{"formula": "MoOF₄* → MoOF₃* + F* on Mo(110) precovered with 10.7 NH/nm²", "case": "in-plane cell area 1.12 nm²", "xc": "rev-vdW-DF2", "remark": "this method missed its lab check on clean surfaces' barriers; the barrier may be too high, as the path starts above the reactants' lowest state; the layer rearranges into a higher form than its reference, and a lower one may exist", "activation barrier from the adsorbed reactant [eV]": 0.68, "energy of the transition state relative to the gas-phase reactant [eV]": -1.86, "energy of the transition state less that on the clean surface, both relative to the gas [eV]": 1.57}
{"formula": "the reactant complex of the gas-phase ligand exchange Hf(CH3)3Cl + Al(CH3)3 → Hf(CH3)4 + Al(CH3)2Cl", "case": "singlet", "xc": "ωB97X-D3(BJ)", "Al-Cl distance (bond that the reaction forms) [Å]": 4.39, "Al-Cl Mayer bond order (bond that the reaction forms)": 0.00}
{"formula": "fluorinated monoclinic HfO2(-111), with 18.3 F per nm², after adding 6.1 HF per nm²", "case": "one impact of a neutral 50 eV Ar atom, perpendicular incidence, target point 0.1 Å from the highest Hf, line 1.11 Å from F lying 1.6 Å above the top and 1.72 Å from F lying 1.2 Å above the top, substrate at 0 K", "xc": "r2SCAN molecular dynamics", "remark": "not checked against measurements; the total energy wasn't well conserved; one trajectory, not a mean", "kinetic energy of the reflected Ar [eV]": 11.17, "share of its energy that the reflected Ar keeps [%]": 22.3, "kinetic energy of the HF ejected from the front (the lower of its 2 distinct values) [eV]": 0.58, "kinetic energy of the HF ejected from the front (the higher of its 2 distinct values) [eV]": 2.77, "rotational and vibrational kinetic energy of the HF ejected from the front (as it comes clear, the lower of its 2 distinct values) [eV]": 0.51, "rotational and vibrational kinetic energy of the HF ejected from the front (as it comes clear, the higher of its 2 distinct values) [eV]": 0.75}
{"formula": "gaseous VS2", "case": "name: vanadium disulfide", "xc": "G0W0@ωB97X-D3(BJ)//ωB97X-D3(BJ)", "remark": "not checked against measurements", "binding energy of occupied level 7 (counted from the highest, with levels of like energy grouped) [eV]": 10.2, "binding energy of occupied level 8 (counted from the highest, with levels of like energy grouped) [eV]": 10.4, "binding energy of occupied level 9 (counted from the highest, with levels of like energy grouped) [eV]": 10.6, "binding energy of occupied level 10 (counted from the highest, with levels of like energy grouped) [eV]": 10.6, "binding energy of occupied level 11 (counted from the highest, with levels of like energy grouped) [eV]": 10.9, "binding energy of occupied level 12 (counted from the highest, with levels of like energy grouped) [eV]": 11.0}
{"formula": "monoclinic zirconium(IV) oxide", "case": "N_O-Nb_Zr associate, global-minimum configuration found for each charge state", "xc": "DFT-HSE06", "remark": "the supercell may bias an open shell's anisotropy; not checked against measurements", "lowest principal value of the elastic dipole (positive if it expands the crystal) (charge -1, Fermi level at the valence band top) [eV]": -2.0, "middle principal value of the elastic dipole (positive if it expands the crystal) (charge -1, Fermi level at the valence band top) [eV]": -2.0, "highest principal value of the elastic dipole (positive if it expands the crystal) (charge -1, Fermi level at the valence band top) [eV]": 2.3}
{"formula": "θ-TaN(0001) with 1 ML NH on the bulk-continuation N sites", "case": "reaction N-H* + InMe3 → N-InMe2* + CH4 (first ligand exchange), A = 0.89 nm² per surface cell", "xc": "RPBE//r2SCAN+rVV10", "remark": "not checked against measurements; its electronic state is in doubt", "adsorption energy before reaction (negative if bound) [eV]": 0.53, "reaction energy (from the separated reactants to the separated products) [eV]": -0.22}
{"formula": "amorphous indium gallium zinc oxide with an atomic ratio of In:Ga:Zn = 5:1:6", "case": "O atom (bonded to 1 In and 3 Zn; 2.78 Å from the defect) at an O vacancy with one H 2.0 Å away (charge -1; as H on metal; the missing O was bonded to 1 In, 1 Ga and 1 Zn; the metals nearest to the vacant site are Zn at 1.6 Å, Ga at 1.7 Å, In at 2.3 Å, Zn at 3.4 Å and In at 3.4 Å)", "xc": "DFT-r2SCAN", "remark": "not checked against measurements; a learned potential made the glass; it may ionize in a larger cell; metals trap two of the electrons, and in HSE06 such forms are almost never as stable as charge +1; without the cell's charged background, about 0.2 eV higher per unit of positive charge; with the core hole its sign may differ", "initial-state O 1s binding-energy shift (relative to its element's mean in the defect-free film) [eV]": 0.06, "initial-state O 1s binding-energy shift (relative to the same atom without the defect) [eV]": -0.17}
{"formula": "InGaZnO4 (R3m) with Br on 1.56% of the O sites (7.7×10²⁰ cm⁻³)", "case": "crystal with Ga and Zn in separate layers, periodic array of neutral dopants, site beside 1 Ga and 3 Zn, at the undoped r2SCAN lattice, no spin-orbit coupling", "xc": "TASK on r2SCAN geometries", "remark": "not checked against measurements", "band velocity relative to the undoped band's (corrected for the array's band folding, at the Fermi surface)": 1.02, "spectral weight kept by the unfolded band (at the Fermi surface) [%]": 98, "share of the band on Br (at the Fermi surface) [%]": 0.8, "share of the band on the replaced atom before doping (at the Fermi surface) [%]": 0.7}
{"formula": "surface reaction Al(CH₃)₂Cl* → Al(CH₃)₂* + Cl* over Al-terminated Al₃Ta(110) with a preadsorbed Cl density of 8.6 per nm²", "case": "in-plane cell area 1.4 nm²", "xc": "harmonic transition-state theory on optB88-vdW//rev-vdW-DF2", "remark": "the same calculation in rev-vdW-DF2 missed its lab check on clean surfaces' barriers; the surface itself rearranges; an adsorbed state may be short-lived; the layer has a lower arrangement that the search missed; the layer rearranges into a higher form than its reference, and a lower one may exist; may include a further rebuilding of the surface; may be too fast, as any rise to the separated fragments isn't counted; the reactant is unbound in this method, so this means little", "log10 of the forward rate constant in s⁻¹ (200 °C)": 5.4, "log10 of the forward rate constant in s⁻¹ (300 °C)": 7.0, "log10 of the forward rate constant in s⁻¹ (400 °C)": 8.1}
{"formula": "F-43m 3C-SiC with Mg impurities filling 3.12% of the C sites (N_Mg = 1.5×10²¹ cm⁻³)", "case": "neutral dopant in a 3m configuration, repeated periodically, cell clamped at the dopant-free r2SCAN lattice, SO coupling ignored", "xc": "TASK on r2SCAN geometries", "remark": "not checked against measurements; another form is close in energy, and other methods may prefer it", "band velocity relative to the undoped band's (corrected for the array's band folding, valence band, at the level that one hole per dopant would reach)": 0.93, "spectral weight kept by the unfolded band (valence band, at the level that one hole per dopant would reach) [%]": 72, "share of the band on Mg (valence band, at the level that one hole per dopant would reach) [%]": 0.2, "share of the band on the replaced atom before doping (valence band, at the level that one hole per dopant would reach) [%]": 2.3}
{"formula": "a-La₂Si₂O₇", "case": "one H2 molecule, deepest energy well in a single cell, centered 2.55 Å from the closest atom of the undisturbed matrix, with a closest contact of 2.25 Å between H and O", "xc": "r2SCAN+rVV10", "remark": "not checked against measurements; a learned potential made the glass", "solution energy (from the free gas, negative if bound) [eV]": -0.05, "zero-point correction to the solution energy [eV]": 0.13}
{"formula": "rutile SnO2", "sg": "P42/mnm", "case": "N on O's site next to Zn on Sn's site, charge -2, spin 1/2, about C2v symmetry, nucleus: O with 3 Sn at 2.06 to 2.09 Å, 2.96 Å from the atom with the most spin, mean of 4 alike", "xc": "PBEsol on HSE06 geometries", "isotropic ¹⁷O hyperfine coupling a [MHz]": -1.49, "axial ¹⁷O hyperfine coupling b (A∥ = a + 2b) [MHz]": -2.70, "quadrupole coupling eQVzz/h of ¹⁷O [MHz]": 6.35, "net spin on the atom (in its Voronoi cell) [electrons]": 0.015}
{"formula": "Al₂O₃ on the As-terminated In₀.₅Ga₀.₅As(001) surface", "case": "O atom (bonded to 3 Al at 1.75 to 1.82 Å; 3.4 Å from the defect's centre; 2.1 Å into the amorphous Al2O3 from the interface) at interstitial H (charge +1; 0.3 Å into the amorphous Al2O3 from the interface) in a stack", "xc": "HSE06 ΔSCF", "remark": "atoms' shifts narrowly missed their lab check; one small model of the interface; the alloy is an ordered stand-in; includes a wider rearrangement of the stack", "core-level O 1s binding-energy shift (relative to the same atom without the defect) [eV]": 0.78}
{"formula": "gallium(III) antimonide", "sg": "F-43m", "case": "interstitial hydrogen at the 90° Shockley partial with an antimony core, Burgers vector 1/6⟨112⟩, line along ⟨110⟩, glide plane (111), core structure: glide set, with the double-period reconstruction, one defect per 17.3 Å of line", "xc": "HSE06 on r2SCAN geometries", "remark": "not checked against measurements; includes the potential of a charged line, which depends on the cell; an electronic state is unsure", "transition level above the bulk valence band (-1/-3, at the core) [eV]": 0.50}
{"formula": "amorphous In-Ga oxide (In:Ga = 1:2)", "case": "O atom (neighbours Ga at 1.92 Å (which has 5 O), In at 2.13 Å (6 O), In at 2.14 Å (6 O), In at 2.38 Å (6 O)), defect-free, quenched sample 3, 1 eV broadening, energy scale calibrated to ZnO's measured peak", "xc": "LAK with a full core hole on r2SCAN geometries", "remark": "not checked against measurements; a learned potential made the glass", "peak cross-section of the O K-edge absorption (1st of 4 peaks) [Mb]": 1.00, "peak cross-section of the O K-edge absorption (2nd of 4 peaks) [Mb]": 0.68, "peak cross-section of the O K-edge absorption (3rd of 4 peaks) [Mb]": 0.84, "peak cross-section of the O K-edge absorption (4th of 4 peaks) [Mb]": 0.39}
{"formula": "diffusion of the interstitial O along the metastable form of the Σ5 (310)[001] symmetric tilt grain boundary in θ-CuAl2", "xc": "RPBE", "remark": "not checked against measurements; metastable, as the host can rebuild around the defect", "segregation energy from the same defect in bulk CuAl2 (negative if bound) [eV]": -0.26}